Compound	Space group	Case	Theory	Remark	Result
Co2Pd5Ni5 intermetallic	C2/m, monoclinic	neutral Pd antisite on the Ni site (Pd(Ni)) (next to 4 Ni and 8 Pd), 36 atoms per supercell	r2SCAN meta-GGA	-	density of states within about 0.4 eV of the Fermi level 0.958 states/eV per atom; spin polarisation near the Fermi level -71.63 %; net spin moment of the cell 28.17 μB; largest spin moment on one atom 2.100 μB
ordered InP0.375Sb0.625	R3m, rhombohedral	neutral In vacancy (V(In)) (site 8 of 8), 48-atom supercell, elemental reference states	r²SCAN+D4+SOC	doubtful: it includes the strain energy of another functional's geometry	defect formation energy 3.19 eV
HfZr6In intermetallic	P4/mmm, tetragonal	neutral In self-interstitial (In(i)), 32 atoms per supercell	DFT (PBEsol)	-	density of states within about 0.4 eV of the Fermi level 1.139 states/eV per atom
TaAlSi (tantalum aluminum silicide)	P3_212, trigonal	-	DFT (PBEsol)	-	calculated band gap 0.00 eV
Rb4ZrTiSb4 (rubidium zirconium titanium antimonide)	I222, orthorhombic	-	DFT (PBEsol)	-	shear modulus (Hill average) 6.09 GPa; Young's modulus (Hill average) 16.35 GPa; highest zone-centre vibration of the computed cell 283.8 cm⁻¹; energy of mixing from Rb2TiSb2 and Rb2ZrSb2 in the Ibam structure 2.644 meV/atom; Poisson's ratio (Hill average) 0.342; longitudinal speed of sound in a polycrystal 2.537 km/s
InGaAl3Sb5 (indium gallium aluminum antimonide)	Imm2, orthorhombic	-	HSE06 hybrid DFT	-	calculated smallest direct gap 1.271 eV
W4NiIr5Co6 intermetallic	Cmc2_1, orthorhombic	large pair separation	r²SCAN+rVV10	doubtful: it includes the strain energy of another functional's geometry	interaction energy of the pair (negative for attraction) -0.065 eV
KDP-type H6AsNO4	-	C atom occupying a N lattice site (C(N)), 1 of 4 replaced	r²SCAN+D3(BJ)-ATM	doubtful: the cell's symmetry or starting geometry may have kept it from a lower structure	substitution energy 4.47 eV
FeCo3Pd2 intermetallic	P3m1, trigonal	(11-20) face, t_film = 3.9 Å	HSEsol	-	net moment 1.69 μB/atom
VIr5 intermetallic	Cmmm, orthorhombic	(100) face, t_film = 3.8 Å	DFT (PBEsol)	-	surface energy 3.46 J/m2
Rh2Au3Zn4	P-3m1	-	DFT (PBEsol)	-	density of states within about 0.4 eV of the Fermi level 0.270 states/eV per atom
kurgantaite (CaSrH2B5O10Cl)	-	Al atom occupying a B lattice site (Al(B)) (site 5 of 5), 1 of 10 replaced	vdW-DF-cx	doubtful: it includes the strain energy of another functional's geometry	substitution energy 0.50 eV